Calculated properties

Compound  Symmetry  System  Functional  Remark  Result
trigonal Hf2SSeTe2  #156  neutral S vacancy, supercell of 24 atoms  LDA  -  density of states within about 0.4 eV of the Fermi level 0.366 states/eV per atom
Sn4GeSi3  R3m  under +1% of biaxial strain in the (0001) plane  PBE  -  density of states within about 0.4 eV of the Fermi level 0.191 states/eV per atom
CoTiF$_{6}$  Fm-3m, No. 225  neutral cobalt vacancy (V$_{Co}$), 32 atoms per supercell  optB88-vdW  not the ground state  density of states within about 0.4 eV of the Fermi level 0.346 states/eV per atom; spin polarisation near the Fermi level -99.61 %; net spin moment of the cell 11 μB; largest spin moment on one atom 2.985 μB
HfSnSe$_{4}$  -  indium incorporated on the tin sublattice (In$_{Sn}$) in a sheet, with 25% indium  PBEsol  -  density of states within about 0.4 eV of the Fermi level 0.318 states/eV per atom
Mo3CrN4  P-6m2  W substituting for Mo (site 2 of 2), 1 in 12  PBE  doubtful  density of states within about 0.4 eV of the Fermi level 0.551 states/eV per atom
Fe$_{2}$Pt$_{2}$NiPd  P1, No. 1  -  PBEsol  -  density of states within about 0.4 eV of the Fermi level 0.941 states/eV per atom; spin polarisation near the Fermi level -48.97 %; largest spin moment on one atom 3.016 μB
hcp Ag  P63/mmc  -  LAK  -  density of states within about 0.4 eV of the Fermi level 0.267 states/eV per atom
zirconium(III) nitride  P6$_{3}$/mmc, No. 194  neutral zirconium vacancy (V$_{Zr}$), 36 atoms per supercell  PBE  -  density of states within about 0.4 eV of the Fermi level 0.269 states/eV per atom
ZrTi$_{3}$Si$_{8}$  Cm, No. 8  -  r2SCAN  -  density of states within about 0.4 eV of the Fermi level 0.253 states/eV per atom
Ni$_{4}$AuCuSn$_{2}$  R-3m, No. 166  -  AM05  -  density of states within about 0.4 eV of the Fermi level 0.546 states/eV per atom
AuSn  Cmcm  neutral Sn vacancy, under -1.5% of biaxial strain in the (11-20) plane, 32-atom cell  WC  -  density of states within about 0.4 eV of the Fermi level 0.363 states/eV per atom
monoclinic tungsten diphosphide  -  selenium incorporated on the phosphorus sublattice (Se$_{P}$) (8-fold site), 1-in-24 replacement  optB86b-vdW  -  density of states within about 0.4 eV of the Fermi level 0.330 states/eV per atom
NbSi$_{3}$C$_{4}$  P3m1, No. 156  -  LAK  -  density of states within about 0.4 eV of the Fermi level 0.270 states/eV per atom
SiAl7  P4/mmm  Sn substituting for Si, 1 in 8  r2SCAN  -  density of states within about 0.4 eV of the Fermi level 0.390 states/eV per atom
Cu3Se2  Cm  -  SCAN  doubtful  density of states within about 0.4 eV of the Fermi level 0.572 states/eV per atom
RuWO$_{5}$  Amm2, No. 38  fluorine incorporated on the oxygen sublattice (F$_{O}$) (next to 2 Ru and 1 W), with 5% fluorine  PBEsol  -  density of states within about 0.4 eV of the Fermi level 0.225 states/eV per atom